{"formula": "KAsOF4", "sg": "P21/c", "xc": "DFT-r2SCAN", "one-dimensional rms displacement of K atoms at 0 K [Å]": 0.065, "one-dimensional rms displacement of As atoms at 0 K [Å]": 0.042, "one-dimensional rms displacement of O atoms at 0 K [Å]": 0.060, "one-dimensional rms displacement of F atoms at 0 K [Å]": 0.071}